{"compound": "W2TiIrO8", "space_group": "Cmm2", "method": "PET-OMat-S (machine-learned potential)", "remark": "doubtful: it relaxed to a cell whose proportions differ from the given one's by over 8%", "K_0 [GPa]": 224}
{"compound": "AlInScYO6", "space_group": "R3", "system": "-1.5% uniaxial deformation along [1-100]", "method": "DFT-PBE", "strain energy [meV atom⁻¹]": 1.715, "uniaxial stress σ (positive in tension) [GPa]": -2.907}